First-principles data

DFT (r2SCAN) gives delta′-NbN (+3% uniaxial strain along [11-20], other dimensions held) a mean distance to the nearest neighbour of 2.214 Å, a shortest distance from Nb to its first shell of neighbours of 2.214 Å and a longest distance from Nb to its first shell of neighbours of 2.239 Å.
DFT (r2SCAN) predicts that CdAl2O4 in P21/m (+2% biaxial strain in the (001) plane, other dimensions held) has a mean distance to the nearest neighbour of 1.964 Å.
DFT-PBEsol predicts that cubic BaTiO3 in Pm-3m (+3% shear strain between [001] and [110]) has a mean distance to the nearest neighbour of 2.145 Å, a shortest distance from Ba to its first shell of neighbours of 2.779 Å and a longest distance from Ba to its first shell of neighbours of 2.838 Å.
DFT (r2SCAN) gives La2RhIn8 in P4/mmm (+1.5% shear strain between [001] and [110]) a mean distance to the nearest neighbour of 3.071 Å, a shortest distance from Rh to its first shell of neighbours of 2.768 Å and a longest distance from Rh to its first shell of neighbours of 2.791 Å.
r2SCAN+D3(BJ) predicts that C10H6Cl2AgI4N2 in P-1 (on the lattice of C10H6Cl2CuI4N2) has a mean distance to the nearest neighbour of 1.462 Å and a mean distance from the Ag site to its 2 nearest neighbours of 2.149 Å.
rev-vdW-DF2 gives TiMn2Te6 in C2/m (+3% shear strain between [010] and [001]) a mean distance to the nearest neighbour of 2.658 Å, a shortest distance from Te to its first shell of neighbours of 2.645 Å and a longest distance from Te to its first shell of neighbours of 2.772 Å.
DFT-PBEsol gives Co4Pt5Cd in P4/mmm (on the lattice of Co4Pt5Zn) a mean distance to the nearest neighbour of 2.583 Å and a mean distance from the Cd site to its 12 nearest neighbours of 2.793 Å.
DFT-PBEsol predicts that Ru3PtPdNi7 in Pmmm (on the lattice of Fe3PtPdNi7) has a mean distance to the nearest neighbour of 2.470 Å and a mean distance from the Ru site to its 12 nearest neighbours of 2.534 Å.
hybrid DFT (HSE06) predicts that anatase TiO2 in I41/amd (+2.25% shear strain between [001] and [110]) has a mean distance to the nearest neighbour of 1.928 Å, a shortest distance from Ti to its first shell of neighbours of 1.928 Å and a longest distance from Ti to its first shell of neighbours of 1.980 Å.
DFT (r2SCAN) predicts that Mo4CrSi3 in I4/mcm (+1% biaxial strain in the (100) plane, other dimensions held) has a mean distance to the nearest neighbour of 2.500 Å, a shortest distance from Cr to its first shell of neighbours of 2.410 Å and a longest distance from Cr to its first shell of neighbours of 2.478 Å.
DFT (r2SCAN) predicts that LuGeTeO6 in P312 (on the lattice of LaGeTeO6) has a mean distance to the nearest neighbour of 2.014 Å and a mean distance from the Lu site to its 6 nearest neighbours of 2.396 Å.
DFT (r2SCAN) predicts that MgIn2SiSn2 in Ibam (on the lattice of MgIn2GaSn2) has a mean distance to the nearest neighbour of 2.912 Å and a mean distance from the Si site to its 12 nearest neighbours of 3.129 Å.
DFT-PBEsol predicts that W4AuGeC2 in P-6m2 (on the lattice of Cr4AuGeC2) has a mean distance to the nearest neighbour of 2.153 Å and a mean distance from the W site to its 3 nearest neighbours of 2.018 Å.
DFT (r2SCAN) predicts that Ti6CoS2 in P-62m (+3.6% shear strain between [0001] and [1-100]) has a mean distance to the nearest neighbour of 2.469 Å, a shortest distance from Co to its first shell of neighbours of 2.336 Å and a longest distance from Co to its first shell of neighbours of 2.409 Å.
DFT (r2SCAN) predicts that ZrTaBSn in P3m1 (on the lattice of ZrTaCSn) has a mean distance to the nearest neighbour of 2.446 Å and a mean distance from the B site to its 6 nearest neighbours of 2.283 Å.
hybrid DFT (HSE06) predicts that Pb8S5SeTe2 in P2/m (+4.5% uniaxial strain along [001], other dimensions held) has a mean distance to the nearest neighbour of 3.046 Å, a shortest distance from S to its first shell of neighbours of 2.995 Å and a longest distance from S to its first shell of neighbours of 3.142 Å.
DFT-PBEsol gives CrPtF6 in P-1 (on the lattice of CuPtF6) a mean distance to the nearest neighbour of 1.899 Å and a mean distance from the Cr site to its 6 nearest neighbours of 1.894 Å.
DFT (r2SCAN) predicts that IrPdNi4Ge4Si2 in I4mm (+2.4% biaxial strain in the (100) plane, other dimensions held) has a mean distance to the nearest neighbour of 2.400 Å, a shortest distance from Si to its first shell of neighbours of 2.322 Å and a longest distance from Si to its first shell of neighbours of 2.763 Å.
DFT-PBEsol gives HfV5 in P2/m (on the lattice of TiV5) a mean distance to the nearest neighbour of 2.475 Å and a mean distance from the Hf site to its 14 nearest neighbours of 2.819 Å.
DFT (r2SCAN) predicts that a sheet of PbI2 (-1% biaxial strain in its plane) has a mean distance to the nearest neighbour of 3.249 Å, a height between the outermost atoms of 3.778 Å, a shortest distance from Pb to its first shell of neighbours of 3.249 Å and a longest distance from Pb to its first shell of neighbours of 3.249 Å.
DFT (r2SCAN) gives Cd2Hg4S3Se3 in Cm (-2.4% biaxial strain in the (100) plane, other dimensions held) a mean distance to the nearest neighbour of 2.555 Å, a shortest distance from Cd to its first shell of neighbours of 2.514 Å and a longest distance from Cd to its first shell of neighbours of 2.612 Å.
DFT-PBEsol gives NaAg2GeSi in I4mm (on the lattice of SrAg2GeSi) a mean distance to the nearest neighbour of 2.646 Å and a mean distance from the Na site to its 16 nearest neighbours of 3.372 Å.
DFT-PBEsol gives CsTiI3 in P63/mmc (+2% biaxial strain in the (10-10) plane, other dimensions held) a mean distance to the nearest neighbour of 3.076 Å, a shortest distance from Cs to its first shell of neighbours of 4.004 Å and a longest distance from Cs to its first shell of neighbours of 4.180 Å.
DFT (r2SCAN) gives VCrPt6 in P4/mmm (+1.5% biaxial strain in the (001) plane, other dimensions held) a mean distance to the nearest neighbour of 2.762 Å, a shortest distance from Cr to its first shell of neighbours of 2.792 Å and a longest distance from Cr to its first shell of neighbours of 2.797 Å.
DFT-PBEsol predicts that Co4Ag3 in R-3m (on the lattice of Co4Cu3) has a mean distance to the nearest neighbour of 2.353 Å and a mean distance from the Ag site to its 12 nearest neighbours of 2.539 Å.
r2SCAN+D3(BJ) predicts that Ti3PtS8 in P-3m1 (on the lattice of Hf3PtS8) has a mean distance to the nearest neighbour of 2.451 Å and a mean distance from the Ti site to its 6 nearest neighbours of 2.468 Å.
DFT (r2SCAN) predicts that BaZnSb2 in P4/nmm (+2.4% biaxial strain in the (001) plane, other dimensions held) has a mean distance to the nearest neighbour of 3.108 Å, a shortest distance from Ba to its first shell of neighbours of 3.630 Å and a longest distance from Ba to its first shell of neighbours of 3.955 Å.
DFT (r2SCAN) gives PdTe2 in P-3m1 (+3% biaxial strain in the (10-10) plane, other dimensions held) a mean distance to the nearest neighbour of 2.728 Å, a shortest distance from Pd to its first shell of neighbours of 2.728 Å and a longest distance from Pd to its first shell of neighbours of 2.743 Å.
DFT (r2SCAN) gives MgCoNi3O8 in R-3m (+3% biaxial strain in the (11-20) plane, other dimensions held) a mean distance to the nearest neighbour of 1.907 Å, a shortest distance from Mg to its first shell of neighbours of 2.180 Å and a longest distance from Mg to its first shell of neighbours of 2.211 Å.
DFT (r2SCAN) predicts that Hf3Nb2Pt in Cmmm (on the lattice of Ta3Nb2Pt) has a mean distance to the nearest neighbour of 2.790 Å and a mean distance from the Hf site to its first shell of neighbours of 2.978 Å.
DFT (r2SCAN) gives GaN in R3m (on the lattice of AlN) a mean distance to the nearest neighbour of 1.890 Å and a mean distance from the Ga site to its 4 nearest neighbours of 1.891 Å.
hybrid DFT (HSE06) predicts that Si2N2O in Cmc21 (+3.6% shear strain between [100] and [010]) has a mean distance to the nearest neighbour of 1.661 Å, a shortest distance from O to its first shell of neighbours of 1.622 Å and a longest distance from O to its first shell of neighbours of 1.623 Å.